Task: estimate the r2SCAN result for Bi2Pd9Y (P4/mmm).
Answer: shear modulus μ 47.3 GPa, elastic modulus 127 GPa, ν 0.35, mass density 11.8 g/cm3, bulk modulus B 140 GPa and universal elastic anisotropy index 0.16